## amorphous In-Ga-Zn oxide (In:Ga:Zn = 4:2:3), In atom (neighbours O at 2.04, 2.18, 2.20, 2.24, 2.31 and 2.31 Å; nearest metal Zn at 3.18 Å; 5.31 Å from the defect) at an O vacancy (charge +1; the missing O was bonded to 1 In, 1 Ga and 1 Zn; nearest metals Ga at 1.9 Å, Zn at 2.3 Å, In at 2.6 Å, Zn at 3.0 Å and In at 3.5 Å)
LAK on r²SCAN geometries results
remark: not checked against measurements; a learned potential made the glass; it may ionize in a larger cell; the isotropic part lacks core polarization; this form is never the stable one in HSE06
isotropic part of the ¹¹⁵In hyperfine tensor: 69.1 MHz
principal ¹¹⁵In hyperfine coupling constant of least magnitude: 66.0 MHz
principal value of A(¹¹⁵In) with the second-largest magnitude: 66.4 MHz
largest-magnitude eigenvalue of the In-115 hyperfine matrix: 74.8 MHz

## Tl-substituted Si (Fd-3m, dopant site fraction 3.12%, dopant density 1.5×10²¹ cm⁻³), periodic dopants in charge state q = 0, undoped lattice parameters from r2SCAN, w/o SOC
HSE06 on r²SCAN geometries results
remark: not checked against measurements
root-mean-square matrix element for hole scattering by dopants, multiplied by the cell volume, at wavevector transfer 0.82 Å⁻¹ and 0.32 eV from the band edge: 180 eV Å³

## densified SiO2 glass, one CO2 molecule, static geometry at the minimum-energy site of one simulation cell, centre 2.01 Å from the closest atom of the guest-free glass, closest contact C···O = 2.47 Å
r²SCAN+rVV10 results
remark: the glass is a bond-switching model
rigid-host harmonic frequency ω of guest mode 7 (in descending order of frequency): 190 cm⁻¹
rigid-host harmonic frequency ω of guest mode 8 (in descending order of frequency): 150 cm⁻¹
rigid-host harmonic frequency ω of guest mode 9 (in descending order of frequency): 90 cm⁻¹

## Si, Al–Cr defect pair (Al_Si–Cr_i), charge 0, spin 5/2, about C3v symmetry, nucleus: Si with 4 Si at 2.32 to 2.41 Å and 1 Cr at 2.50 Å, 2.5 Å from the atom with the most spin, mean of 3 alike
r²SCAN on HSE06 geometries results
N↑ − N↓ in the atom's Voronoi cell: 0.097 electrons

## CH2N(a) → HCN(a) + H(a) on the Si-terminated (10-12) face of NbSi2
harmonic transition-state theory on RPBE//rev-vdW-DF2 results
remark: the surface itself rearranges
200 °C forward rate constant, log10(k/s⁻¹): 1.6
300 °C forward rate constant, log10(k/s⁻¹): 3.6
400 °C forward rate constant, log10(k/s⁻¹): 5.0

## amorphous indium zinc oxide with an atomic In:Zn ratio of 1:2, O atom (bonded to 4 In; 3.02 Å from the defect) at an O vacancy holding one H (charge -1; as H on metal; the missing O was bonded to 1 In and 3 Zn; nearest metals In at 1.9 Å, Zn at 1.9 Å, Zn at 2.3 Å, Zn at 2.4 Å and Zn at 3.6 Å)
r²SCAN results
remark: not checked against measurements; a learned potential made the glass; it may ionize in a larger cell; metals trap two of the electrons, and in HSE06 such forms are almost never as stable as charge +1; without the cell's charged background, about 0.2 eV higher per unit of positive charge; with the core hole its sign may differ
initial-state O 1s core-level binding energy shift relative to the O average in the defect-free film: -0.01 eV
initial-state O 1s core-level shift (CLS) from the same atom's binding energy in the pristine structure: -0.15 eV

## amorphous InGaZnO4 of low density (5.53 g/cm³), O atom (neighbours Ga at 1.81 Å (which has 5 O), Zn at 2.00 Å (5 O), In at 2.06 Å (6 O), Zn at 2.45 Å (5 O); 2.5 Å from the defect) at interstitial H (charge -1; as H on metal; nearest metals Zn at 1.7 Å, Ga at 1.8 Å, Zn at 2.2 Å, Ga at 2.9 Å and Ga at 3.1 Å)
LAK ΔSCF on r²SCAN geometries results
remark: not checked against measurements; a learned potential made the glass; usually not the lowest form at this charge; without the cell's charged background, about 0.2 eV higher per unit of positive charge
O 1s binding energy relative to the average for oxygen in the defect-free film: -0.57 eV

## hydroxylated hexagonal La2O3(0001), with 10.0 OH per nm², reaction HfCl4 → HfCl3* + Cl*, 1.20 nm² cell, gas at 10 Pa
transition-state theory on ωB97M-V//r²SCAN+rVV10 results
remark: r2SCAN+rVV10 missed its lab check on sticking probabilities; includes a rearrangement of the surface; other bonds change too; the product can fall back, so it assumes a further step that takes 1 s; the slab has a lower form; the surface has many forms, and lower ones may exist
log10 of the net rate per site in s⁻¹ at 150 °C, ignoring competing reactions: 3.5
log10 of the net rate per site in s⁻¹ at 250 °C, ignoring competing reactions: 3.1
log10 of the net rate per site in s⁻¹ at 350 °C, ignoring competing reactions: 2.8
log10 of the net rate per site in s⁻¹ at 450 °C, ignoring competing reactions: 2.6

## O-deficient, Sm-doped monoclinic ZrO2 (P21/c), 18.8% of cation sites holding Sm and 4.69% of O sites empty for charge neutrality, 0 GPa, Zr26Sm6O61 quasirandom supercell, single configuration
HSE06 results
remark: not checked against measurements
mean electronic dielectric constant: 4.34

## amorphous Al2O3 surface with an OH density of 7.2 nm⁻², isopropoxodimethylaluminium adsorbed on a full inhibitor layer of bis(dimethylamino)dimethylsilane (bound by SiMe2(NMe2)2 + H* → SiC4H12N* + C2H7N; 1.8 per nm²), less one molecule per cell,, supercell area of 1.11 nm²
rev-vdW-DF2//r²SCAN+rVV10 results
remark: not checked against measurements; one patch of a glass that a learned potential made; the slab has a lower form
molecular adsorption energy (negative if bound): -2.20 eV

## a-Si2N2O (NH2: 1.7 nm⁻², OH: 3.4 nm⁻², NH: 3.4 nm⁻²), reaction O-H* + Ru(tmm)(CO)3 → O-Ru(CO)3(tmm·H)* (Ru(tmm)(CO)3 = tricarbonyl(trimethylenemethane)ruthenium) at a full inhibitor layer of (dimethylamino)trimethylsilane (bound by SiMe3(NMe2) + H* → SiC3H9* + C2H7N; 2.5 per nm²), 10 Pa gas pressure, 1.18 nm² cell
transition-state theory on optB88-vdW//r²SCAN+rVV10 results
remark: not checked against measurements; from a constrained structure, not a true saddle; its edge-sharing tetrahedra may be unusually reactive; one patch of a glass that a learned potential made; the slab has a lower form; with estimated vibrations
log k (base 10, k in s⁻¹) for the surface reaction from the adsorbed state at 250 °C: -23.9

## the gas-phase dissociation ZrF2(OH)2⁺ → ZrF(OH)2⁺ + F
ωB97M-V//ωB97X-D3(BJ) results
remark: not checked against measurements
0 K dissociation energy: 2.23 eV